formula & symmetry & theory & E$_{form}$ [eV per atom] & measured \\
\hline
AgAu5In2 & Pmm2 & DFT (PBEsol) & -0.14 & - \\
CaB$_{6}$ (calcium hexaboride) & Pm$\bar{3}$m & DFT (PBEsol) & -0.39 & formation enthalpy -28.6 kcal/mol (298 K) \\
Ba$_{4}$CuAgAu$_{2}$O$_{8}$ & I4/mmm & r2SCAN meta-GGA & -1.71 & - \\
Pt$_{6}$HfGe$_{4}$ & P$\bar{6}$m2 & WC & -0.46 & - \\